Relaxed structures from a DFT study of In on Si's site next to Zn on Si's site in Si (Fd-3m)

They can include metastable forms and reference structures, such as a clean host or a free molecule. Learned potentials proposed many of the starting structures, and made any amorphous part.

A periodic cell (InSi214Zn, charge -1), relaxed in HSE06:
216
Lattice="16.3327 0 0 0 0 16.3327 0 -16.3327 0" pbc="T T T"
Si 6.126 -15.654 0.679
Si 11.595 -15.673 0.66
Si 14.311 -12.956 0.66
Si 3.443 -12.89 0.683
Si 8.859 -12.938 0.677
Si 0.684 -10.208 0.68
Si 6.141 -10.2 0.685
Si 11.577 -10.22 0.677
Si 3.407 -7.49 0.687
Si 8.839 -7.502 0.685
Si 14.292 -7.487 0.679
Si 0.694 -4.801 0.719
Si 6.129 -4.768 0.687
Si 11.529 -4.804 0.683
Si 3.44 -2.055 0.719
Si 8.847 -2.045 0.68
Si 0.867 -15.581 0.752
Si 14.219 -2.228 0.752
Si 4.773 -14.288 2.045
Si 10.23 -14.306 2.027
Si 15.691 -14.296 2.037
Si 2.05 -11.562 2.044
Si 7.497 -11.575 2.039
Si 12.945 -11.591 2.027
Si 10.213 -8.858 2.04
Si 15.653 -8.85 2.043
Si 4.77 -8.848 2.045
Si 7.487 -6.131 2.045
Si 12.927 -6.134 2.045
Si 10.201 -3.412 2.044
Si 7.489 -0.682 2.043
Si 12.934 -0.72 2.037
Si 2.043 -6.154 2.069
Si 15.656 -3.472 2.096
Si 4.792 -3.404 2.069
Si 2.111 -0.685 2.096
Si 8.859 -15.655 3.395
Si 14.311 -15.673 3.377
Si 3.442 -15.65 3.443
Si 0.689 -12.922 3.411
Si 6.135 -12.93 3.403
Si 11.579 -12.94 3.392
Si 3.408 -10.204 3.409
Si 8.852 -10.213 3.403
Si 14.294 -10.22 3.395
Si 0.682 -7.506 3.422
Si 6.124 -7.485 3.409
Si 11.569 -7.496 3.403
Si 3.406 -4.767 3.408
Si 8.843 -4.769 3.41
Si 14.288 -4.804 3.443
Si 11.561 -2.05 3.41
Si 0.684 -2.045 3.402
Si 6.145 -2.043 3.422
Si 12.945 -14.306 4.742
Si 2.05 -14.288 4.771
Si 7.497 -14.293 4.758
Si 4.771 -11.569 4.763
Si 10.215 -11.577 4.756
Si 15.658 -11.566 4.766
Si 2.047 -8.851 4.778
Si 12.932 -8.858 4.758
Si 7.488 -8.849 4.764
Si 15.654 -6.151 4.79
Si 4.763 -6.124 4.773
Si 10.208 -6.132 4.763
Si 2.043 -3.404 4.767
Si 7.49 -3.408 4.778
Si 12.927 -3.412 4.771
Si 4.79 -0.682 4.79
Si 10.205 -0.687 4.766
Si 15.658 -0.687 4.764
Si 0.684 -15.652 6.125
Si 11.577 -15.655 6.113
Si 6.141 -15.647 6.132
Si 3.408 -12.923 6.128
Si 8.852 -12.93 6.12
Si 14.294 -12.938 6.113
Si 0.682 -10.206 6.127
Si 6.125 -10.205 6.127
Si 11.569 -10.213 6.12
Si 3.401 -7.479 6.136
Si 8.844 -7.486 6.127
Si 14.286 -7.502 6.133
Si 0.68 -4.765 6.131
Si 6.118 -4.762 6.136
Si 11.562 -4.769 6.128
Si 3.404 -2.041 6.131
Si 8.845 -2.043 6.127
Si 14.291 -2.045 6.125
Si 4.77 -14.288 7.484
Si 10.213 -14.293 7.474
Si 15.653 -14.29 7.483
Si 2.047 -11.555 7.481
Si 7.488 -11.569 7.483
Si 12.932 -11.574 7.474
Si 4.764 -8.842 7.491
Si 10.207 -8.849 7.483
Si 15.653 -8.848 7.485
Si 2.041 -6.117 7.5
Si 7.481 -6.125 7.491
Si 12.926 -6.131 7.484
Si 4.755 -3.402 7.5
Si 10.194 -3.408 7.481
Si 15.651 -3.403 7.49
Si 2.042 -0.68 7.49
Si 7.487 -0.682 7.484
Si 12.929 -0.682 7.482
Si 14.292 -15.654 8.845
Si 3.407 -15.646 8.843
Si 8.839 -15.647 8.83
Si 0.682 -12.91 8.827
Si 6.124 -12.924 8.847
Si 11.569 -12.93 8.837
Si 8.844 -10.205 8.846
Si 14.286 -10.2 8.83
Si 0.675 -7.486 8.847
Si 11.562 -7.485 8.847
Si 14.284 -4.768 8.843
Si 6.125 -2.036 8.846
Si 11.549 -2.043 8.827
Si 3.401 -10.196 8.853
Si 6.117 -7.478 8.855
Si 8.835 -4.762 8.853
Si 3.386 -4.747 8.873
Si 0.677 -2.038 8.853
Si 2.043 -14.264 10.179
Si 7.487 -14.288 10.201
Si 12.927 -14.288 10.199
Si 4.763 -11.56 10.208
Si 10.208 -11.569 10.201
Si 15.654 -11.543 10.181
Si 2.041 -8.833 10.216
Si 7.481 -8.842 10.208
Si 12.926 -8.848 10.201
Si 4.753 -6.114 10.218
Si 10.199 -6.124 10.208
Si 15.649 -6.127 10.205
Si 2.023 -3.384 10.244
Si 7.471 -3.402 10.216
Si 12.902 -3.404 10.179
Si 4.767 -0.678 10.205
Si 10.182 -0.682 10.181
Si 15.65 -0.678 10.214
Si 0.694 -15.614 11.532
Si 11.529 -15.65 11.529
Si 14.288 -12.89 11.529
Si 14.253 -2.055 11.532
Si 6.128 -15.646 11.564
Si 3.406 -12.925 11.565
Si 8.843 -12.923 11.563
Si 0.68 -10.202 11.567
Si 6.118 -10.196 11.571
Si 11.562 -10.204 11.563
Si 3.386 -7.46 11.586
Si 8.835 -7.479 11.571
Si 14.284 -7.49 11.564
Si 11.564 -4.767 11.565
Si 0.63 -4.746 11.587
Si 6.099 -4.747 11.586
Si 3.385 -1.991 11.586
Si 8.841 -2.041 11.567
Si 4.792 -14.264 12.929
Si 10.2 -14.288 12.921
Si 15.656 -14.237 12.861
Si 2.043 -11.566 12.928
Si 7.49 -11.555 12.924
Si 12.927 -11.562 12.921
Si 10.194 -8.851 12.924
Si 4.755 -8.833 12.931
Si 15.651 -8.843 12.93
Si 12.902 -6.154 12.929
Si 2.023 -6.089 12.949
Si 7.472 -6.117 12.931
Si 4.727 -3.384 12.949
Si 10.205 -3.404 12.928
Si 15.544 -3.406 12.927
Si 7.481 -0.68 12.93
Si 12.876 -0.685 12.861
Si 2.045 -0.573 12.927
Zn 0.932 -2.293 14.04
Si 14.22 -15.581 14.105
Si 8.846 -15.652 14.288
Si 3.44 -15.614 14.277
Si 0.684 -12.931 14.288
Si 6.145 -12.91 14.289
Si 11.561 -12.922 14.282
Si 3.404 -10.202 14.291
Si 8.844 -10.206 14.289
Si 14.291 -10.208 14.288
Si 0.677 -7.479 14.295
Si 6.125 -7.486 14.297
Si 11.549 -7.506 14.289
Si 8.841 -4.765 14.291
Si 14.252 -4.801 14.277
Si 3.385 -4.746 14.341
Si 6.118 -2.038 14.295
Si 11.57 -2.045 14.288
Si 12.935 -14.296 15.613
Si 2.111 -14.237 15.648
Si 10.205 -11.566 15.646
Si 15.658 -11.569 15.646
Si 12.876 -3.472 15.648
Si 10.207 -0.687 15.646
Si 7.489 -14.29 15.651
Si 4.79 -11.543 15.65
Si 12.929 -8.85 15.651
Si 2.042 -8.843 15.653
Si 7.487 -8.848 15.651
Si 10.182 -6.151 15.65
Si 4.766 -6.127 15.655
Si 15.65 -6.119 15.655
Si 7.482 -3.403 15.653
Si 4.758 -0.678 15.655
In 15.581 -0.61 15.724
Si 2.045 -3.406 15.761

A periodic cell (InSi214Zn, charge -1), relaxed in HSE06:
216
Lattice="16.3327 0 0 0 0 16.3327 0 -16.3327 0" pbc="T T T"
Si 0.631 -15.67 0.662
Si 6.099 -15.669 0.663
Si 11.564 -15.648 0.684
Si 3.386 -12.955 0.664
Si 8.835 -12.936 0.679
Si 14.285 -12.926 0.685
Si 0.681 -10.214 0.682
Si 6.119 -10.219 0.679
Si 11.562 -10.211 0.686
Si 3.407 -7.491 0.684
Si 8.844 -7.492 0.686
Si 14.289 -7.526 0.721
Si 0.694 -4.802 0.717
Si 6.129 -4.77 0.685
Si 11.529 -4.766 0.72
Si 3.384 -2.091 0.662
Si 8.841 -2.041 0.682
Si 14.253 -2.028 0.718
Si 4.753 -14.301 2.031
Si 10.199 -14.291 2.041
Si 15.65 -14.288 2.044
Si 2.041 -11.583 2.033
Si 7.481 -11.573 2.042
Si 12.927 -11.567 2.048
Si 4.764 -8.855 2.041
Si 10.209 -8.846 2.049
Si 7.488 -6.128 2.048
Si 4.766 -3.405 2.043
Si 15.65 -3.405 2.036
Si 2.023 -0.699 2.005
Si 7.472 -0.681 2.033
Si 15.654 -8.873 2.068
Si 2.043 -6.152 2.07
Si 12.927 -6.127 2.051
Si 10.182 -3.4 2.068
Si 12.903 -0.679 2.07
Si 3.386 -15.669 3.377
Si 8.836 -15.653 3.396
Si 14.285 -15.647 3.406
Si 0.675 -12.93 3.403
Si 6.117 -12.938 3.394
Si 11.563 -12.93 3.402
Si 3.401 -10.219 3.396
Si 8.844 -10.21 3.403
Si 14.286 -10.215 3.419
Si 0.683 -7.505 3.422
Si 6.125 -7.492 3.402
Si 11.569 -7.485 3.413
Si 3.407 -4.77 3.406
Si 8.839 -4.768 3.419
Si 14.293 -4.762 3.404
Si 0.677 -2.045 3.396
Si 6.125 -2.047 3.402
Si 11.55 -2.039 3.423
Si 2.041 -14.299 4.75
Si 4.756 -0.681 4.749
Si 7.481 -14.29 4.759
Si 12.927 -14.284 4.765
Si 4.764 -11.574 4.759
Si 10.208 -11.566 4.766
Si 15.654 -11.568 4.765
Si 2.047 -8.86 4.768
Si 7.488 -8.847 4.766
Si 12.932 -8.841 4.775
Si 4.771 -6.128 4.765
Si 10.214 -6.122 4.775
Si 15.654 -6.125 4.767
Si 2.042 -3.403 4.759
Si 7.487 -3.401 4.765
Si 12.929 -3.401 4.767
Si 10.194 -0.674 4.768
Si 15.652 -0.68 4.759
Si 0.68 -15.65 6.119
Si 6.119 -15.653 6.113
Si 11.563 -15.646 6.121
Si 3.401 -12.936 6.113
Si 8.844 -12.929 6.122
Si 14.286 -12.913 6.117
Si 0.683 -10.21 6.122
Si 6.126 -10.21 6.122
Si 11.569 -10.203 6.129
Si 3.408 -7.492 6.121
Si 8.852 -7.486 6.129
Si 14.294 -7.477 6.137
Si 0.684 -4.763 6.124
Si 6.142 -4.768 6.117
Si 11.577 -4.76 6.137
Si 3.404 -2.041 6.119
Si 8.845 -2.039 6.122
Si 14.292 -2.038 6.124
Si 4.763 -14.291 7.477
Si 10.209 -14.284 7.486
Si 15.654 -14.264 7.459
Si 2.048 -11.564 7.471
Si 7.488 -11.566 7.485
Si 12.932 -11.557 7.491
Si 4.771 -8.846 7.486
Si 10.216 -8.839 7.493
Si 15.659 -8.849 7.483
Si 2.051 -6.127 7.479
Si 7.498 -6.122 7.491
Si 12.945 -6.109 7.508
Si 4.791 -3.4 7.459
Si 10.205 -3.396 7.483
Si 15.659 -3.396 7.485
Si 2.044 -0.678 7.483
Si 7.491 -0.674 7.472
Si 12.928 -0.671 7.478
Si 3.406 -15.648 8.842
Si 8.844 -15.646 8.84
Si 14.289 -15.612 8.807
Si 0.683 -12.909 8.827
Si 6.124 -12.93 8.84
Si 11.569 -12.919 8.847
Si 3.408 -10.211 8.84
Si 8.852 -10.203 8.846
Si 0.689 -7.493 8.839
Si 6.135 -7.485 8.847
Si 3.443 -4.766 8.807
Si 0.684 -2.038 8.848
Si 6.145 -2.039 8.827
Si 11.561 -2.033 8.839
Si 14.294 -10.196 8.855
Si 11.579 -7.475 8.857
Si 8.859 -4.76 8.855
Si 14.312 -4.743 8.873
Si 2.043 -14.262 10.18
Si 7.488 -14.284 10.204
Si 12.927 -14.281 10.205
Si 4.771 -11.567 10.204
Si 10.214 -11.557 10.21
Si 15.654 -11.565 10.207
Si 2.051 -8.854 10.205
Si 7.498 -8.841 10.21
Si 12.945 -8.824 10.223
Si 4.773 -6.127 10.205
Si 10.23 -6.109 10.223
Si 15.692 -6.12 10.212
Si 2.111 -3.398 10.154
Si 7.489 -3.401 10.207
Si 12.935 -3.363 10.213
Si 4.793 -0.679 10.18
Si 10.201 -0.671 10.205
Si 15.657 -0.611 10.154
Si 0.695 -15.614 11.53
Si 0.868 -4.835 11.498
Si 3.44 -2.027 11.531
Si 14.22 -1.854 11.498
Si 6.129 -15.647 11.562
Si 11.529 -15.612 11.566
Si 3.407 -12.926 11.562
Si 8.839 -12.913 11.564
Si 14.293 -12.928 11.57
Si 0.684 -10.208 11.569
Si 6.142 -10.215 11.564
Si 11.577 -10.196 11.572
Si 3.443 -7.526 11.566
Si 8.859 -7.477 11.572
Si 14.312 -7.459 11.589
Si 6.126 -4.762 11.57
Si 11.595 -4.743 11.589
Si 8.847 -2.038 11.569
Si 2.046 -0.675 12.822
Si 4.767 -14.287 12.927
Si 10.182 -14.264 12.932
Si 15.65 -14.297 12.928
Si 2.042 -11.573 12.929
Si 7.488 -11.567 12.931
Si 12.929 -11.565 12.931
Si 4.791 -8.873 12.932
Si 10.205 -8.849 12.936
Si 15.659 -8.847 12.936
Si 2.112 -6.179 12.934
Si 7.489 -6.125 12.931
In 15.581 -3.475 12.859
Si 4.758 -3.405 12.927
Si 10.208 -3.396 12.936
Si 7.482 -0.68 12.929
Si 12.876 -0.61 12.934
Si 12.934 -6.12 12.969
Si 3.386 -15.668 14.241
Si 8.841 -15.65 14.291
Si 14.253 -15.614 14.305
Si 0.677 -12.936 14.287
Si 6.126 -12.929 14.285
Si 11.549 -12.909 14.293
Si 3.405 -10.214 14.291
Si 8.845 -10.21 14.293
Si 14.292 -10.208 14.294
Si 0.684 -7.485 14.294
Si 6.145 -7.505 14.293
Si 11.561 -7.494 14.299
Si 3.44 -4.802 14.305
Si 8.847 -4.763 14.294
Si 6.118 -2.045 14.287
Si 11.57 -2.038 14.294
Si 14.219 -4.835 14.478
Zn 0.932 -1.79 14.541
Si 2.023 -14.327 15.633
Si 4.728 -0.699 15.633
Si 7.472 -14.299 15.651
Si 12.903 -14.262 15.653
Si 4.756 -11.583 15.651
Si 10.194 -11.564 15.658
Si 15.652 -11.573 15.652
Si 7.491 -8.86 15.658
Si 12.927 -8.854 15.661
Si 2.044 -8.85 15.654
Si 4.793 -6.152 15.653
Si 15.656 -6.179 15.722
Si 10.201 -6.127 15.661
Si 2.044 -3.511 15.654
Si 7.482 -3.403 15.652
Si 12.876 -3.398 15.721
Si 10.205 -0.678 15.654
Si 15.544 -0.677 15.655
